DFT results

Interstitial zinc in α-aluminium oxide (charge +2, no free-carrier scattering, 1e20 defects/cm³) was studied in PBEsol (partly with r²SCAN force constants) + T-matrix and Boltzmann transport (remark: the same calculation in r2SCAN missed its lab check on dopants that give free carriers; the defect's scattering is probably a little low), where its lattice thermal conductivity perpendicular to the c axis at room temperature equals 26.9 W/mK and its κ_ph(300 K) along c equals 27.6 W/mK.

Within optB88-vdW//rev-vdW-DF2, Mo(NH2)Br3*-to-Mo(HBr)(NH)Br2* conversion on Mo/N-terminated beta-Mo2N(001) (remark: the same calculation in rev-vdW-DF2 missed its lab check) is found to have an activation barrier relative to the adsorbed reactant of 2.92 eV.

A gallium-on-arsenic substitution in monoclinic arsenic(III) telluride (on the 4i site with 6 Te neighbours at a mean 2.88 Å) was studied in DD-RSH-CAM (remark: a further charge may be stable; this method missed its lab check), where its single stable charge state of the dopant equals 0.00 e.

layered hexagonal Al0.75Sc0.25N alloyed with Ga (16.7% of the cation sublattice), flat layers imposed (stress-free, one quasi-random Al28Sc12Ga8N48 cell) was studied in r²SCAN+rVV10 (remark: not checked against measurements), where its relative energy with respect to the wurtzite phase equals 165.9 meV per formula unit.

Within r²SCAN+rVV10, the reaction Ru(EtCp)(dmpd) → C14H19Ru* + H* (by C-H scission; Ru(EtCp)(dmpd) = (2,4-dimethylpentadienyl)(ethylcyclopentadienyl)ruthenium) on bare W(110) (1.13 nm² cell) (remark: this method missed its lab check on barriers; crowded by its periodic images; from a constrained structure, not a true saddle; the adsorbed molecule has a nearly broken bond) is found to have an activation barrier from the adsorbed state of 2.24 eV.

Within rev-vdW-DF2, loss of one H atom from adsorbed NH2 to the surface, forming NH* and H*, on Al-terminated Al3Ta(110) is found to have a nitrogen-hydrogen distance in the activated complex (bond being broken) of 1.47 Å, a magnitude of the imaginary frequency at the transition state in the rigid-slab approximation of 1450 cm^-1, a net Bader charge of the adsorbate at the transition state of -1.46 e and a ΔZPE‡ (forward) of -0.23 eV.

substitutional N at the O site in a-InGaZnO with In:Ga:Zn = 1:3:2 (at an O site originally bonded to Ga at 1.85 Å, In at 2.09 Å, In at 2.09 Å) was studied in HISS (remark: a learned potential made the glass; not checked against measurements, and a related check on crystals missed; a single hole may be bound too weakly; one site in one model), where its trap depth E_c − E_t (0/+) equals 1.15 eV, its trap depth E_c − E_t (-/0) equals 0.92 eV, its trap level E_t − E_v (0/+) equals 2.69 eV and its trap level E_t − E_v (-/0) equals 2.93 eV.

The reaction Hf(CF3COO)* + F* + CF3COOH(g) → Hf(CF3COO)2* + HF(g) at a top Hf atom (originally bonded to 6 F) on HfF4(100) (1.52 nm² cell) was studied in ωB97M-V//r²SCAN+rVV10 (remark: not checked against measurements), where its ΔE_uptake of the ligand equals -0.59 eV.

Within DFT (r2SCAN), V_O defect in the interface region of a-HfO2 on a-InGaZn4O7 (6.6 Å into the amorphous InGaZn4O7 from interface 2, at a site bonded to 1 Ga + 1 In + 2 Zn, Fermi level at the VBM of amorphous InGaZn4O7, against O2 molecules) (remark: one site in one model; not checked against measurements) is found to have an E_form(q = +1) of 3.03 eV and an E_form(q = 0) of 4.11 eV.

the gas-phase dissociative ionization e⁻ + SiMe2(OMe)2 → SiMe(OMe)2 + CH3⁺ + 2 e⁻ was studied in r²SCAN-D4//ωB97X-D3(BJ) (remark: not checked against measurements), where its thermochemical threshold at 0 K equals 13.90 eV.

Within LAK on r²SCAN geometries, the O atom (of those within 4 Å) whose 1s level changes most at interstitial H (charge -1) in amorphous In-Ga-Zn-O (In:Ga:Zn = 3:1:2) (remark: such values missed their lab check; a learned potential made the glass; some sites aren't minima in HSE06; some sites include a lasting rearrangement of the glass; most sites probably have a lower form) is found to have a mean absolute ¹⁷O NQCC (C_Q) of 22 oxygen sites of 3.69 MHz, a ¹⁷O C_Q magnitude (min of 22 sites) of 1.43 MHz, a largest absolute ¹⁷O NQCC (C_Q) of 22 oxygen sites of 5.98 MHz, a ¹⁷O C_Q magnitude std. dev. (1σ, 22 sites) of 1.11 MHz, an unsigned ¹⁷O QCC (C_Q), avg. of the 7 O(2 In, 1 Ga) sites of 4.15 MHz and an unsigned ¹⁷O QCC (C_Q), avg. of the 4 O(2 In, 1 Zn) sites of 4.58 MHz.

a shorted metal-ferroelectric-metal structure of Pca2_1 Hf0.5Zr0.5O2(001) with Mo(110) as top and bottom electrodes (8 cation planes thick, ordered alloy, bcc Mo strained to fit the film, abrupt single-domain model, polarization counted from cubic fluorite, with La in place of all the outermost cations and 1/2 O removed for each outermost cation at its top interface) was studied in r²SCAN+rVV10 (remark: not checked against measurements), where its difference in average electron barrier height of the two interfaces (polarization up minus down) equals -0.32 eV, its areal energy difference ΔE/A (polarised up minus polarised down) equals -0.45 J/m^2 and its top-electrode voltage at which both polarization states are equally stable (to first order) equals 0.45 V.

unsupported defect-free hexagonal BL SiO2 carrying a single hydrogen atom (at its deepest site) was studied in r²SCAN+rVV10, where its calculated Γ–Γ electronic gap with 84 membrane atoms per supercell equals 3.92 eV.

The reaction O-H* + Ru(PhEt)(Et-chd) → O-Ru(PhEt)(Et-chd·H)* (Ru(PhEt)(Et-chd) = (1-ethyl-1,4-cyclohexadiene)(ethylbenzene)ruthenium) at a full inhibitor layer of acetic acid (bound by AcOH + OH* → C2H3O2* + H2O; 3.4 per nm²) on OH-terminated amorphous SiO2 (4.1 OH nm⁻²) (1.45 nm² cell, gas at 10 Pa) was studied in transition-state theory on HSE06-D3(BJ)//r²SCAN+rVV10 (remark: not checked against measurements; a spectator ligand has slipped on or left its metal; an unconfirmed saddle; one patch of a glass that a learned potential made; the slab has a lower form; with estimated vibrations), where its base-10 logarithm of the unimolecular rate constant from the adsorbed state in s⁻¹ at 250 °C equals -16.1.

Within r²SCAN+rVV10, the reaction Mg(HCOO)* + Cl* → Mg vacancy + MgCl(HCOO)(g) at a top Mg atom (originally bonded to 5 Cl) on (10-14) MgCl2 surface (1.56 nm² cell) (remark: not checked against measurements) is found to have an etch product desorption energy of 3.32 eV.

Within rev-vdW-DF2, a single Cu-for-Nb substitution 0.7 Å under the terminating Si plane of NbSi2(10-12) is found to have a perpendicular height of copper measured from the outermost atoms of the clean surface of -1.00 Å, a distance of Cu from the ideal lattice position of 0.25 Å, a distance from the copper atom to its nearest silicon neighbor of 2.40 Å, a net Bader charge of Cu of -0.10 e and a maximum host-atom displacement Δr_max of 0.88 Å.